First-principles data

Calculations on a 3-atom Ir cluster on TiN(111) terminated by a complete NH layer at the positions of the next N layer (non-reacted adsorption configuration) with GGA-PBEsol (remark: the same calculation in r2SCAN+rVV10 missed its lab check; rests on an intact structure that is metastable against reacting with the surface; an idealized termination; the flat form isn't level) yield an energy of the heaped or upright form less the flat-lying form of -1.49 eV.
With r2SCAN+rVV10, we obtain for a 2-atom W cluster on α-cristobalite SiO2(101) with 4.9 single silanols per nm² (unreacted with the surface) (remark: this method missed its lab check; may include a change of the surface itself; rests on an intact structure that is metastable against reacting with the surface) an energy of the heaped or upright form less the flat-lying form of -0.23 eV.
Calculations on Ni 4-mer on Si(111) with a complete CH₃ termination of one CH₃ on every top Si atom (non-reacted adsorption configuration) with r2SCAN+rVV10 (remark: this method missed its lab check; may include a change of the surface itself; an atom lies within the surface; the flat form isn't level) yield an energy of the heaped or upright form less the flat-lying form of 0.64 eV.